perovskite YbVO3
functional: r²SCAN
calculated energy band gap: 0.0 eV

Zr5Ge4 (No. 92)
functional: r²SCAN, from the optical spectrum
Drude plasma energy ħω_p: 1.98 eV

Gd3AlO6 (No. 36)
functional: HSE
calculated direct gap Eg^dir: 5.91 eV
calculated band gap with SOC: 5.82 eV

In4SnSe4 (No. 205)
functional: r²SCAN0
cell volume per atom: 29 Å³ per atom

CaBeO2 (No. 19)
functional: r²SCAN
modulus of rigidity: 62 GPa
Young's modulus of elasticity: 163 GPa

Fe2CoSn3 (No. 65)
functional: r²SCAN
magnetic moment: 1.1 μ_B/atom

Pb4InTe5 (No. 139)
functional: r²SCAN+rVV10
ΔHf: -0.5 eV atom⁻¹

NaMg2F5 (No. 63)
functional: HSE
calculated energy band gap: 8.6 eV

CdGaON (No. 29)
functional: HSE
calculated energy band gap: 1.7 eV

Pb2B2O5 (P1)
functional: an optimally tuned hybrid (PBE-based)
optimally tuned short-range exact-exchange fraction: 30.6 %
quadratic spread of the Wannier function used to tune the functional: 0.89 Å²

SrPtAs (No. 198)
functional: r²SCAN+rVV10
cell volume per atom: 24 Å³ per atom

Sb3O3Se (No. 148)
functional: r²SCAN
magnetic moment: 0.0 μ_B/atom